1. Zn2HfSnO6 (R3), 1 + 1 superlattice: optB88-vdW electron band mass 0.30 m_e
2. monoclinic ordered KAl0.5In0.5Sb (P21/m), (4,4) superlattice: r2SCAN meta-GGA electron band mass 0.21 m_e
3. trigonal ordered GaTe0.25Se0.25S0.5 (P3m1), (1,1) superlattice: GLLB-SC electron band mass 0.19 m_e
4. orthorhombic Sr2La2LiCuS2Te4 (Amm2), (1,1) superlattice: GGA-PBEsol electron band mass 0.49 m_e